## gas-phase ligand-exchange TS for SiF4 + SiCl4 → SiClF3 + SiCl3F, singlet path
ωB97X-D3(BJ) results
r_Si–F (breaking bond): 1.89 Å
Si–F Mayer BO (bond being broken): 0.56
r_Si–Cl (breaking bond): 2.29 Å
Si–Cl Mayer BO (bond being broken): 0.67
forming Si–Cl bond length: 2.17 Å
Mayer bond order of the incipient Si···Cl bond: 0.83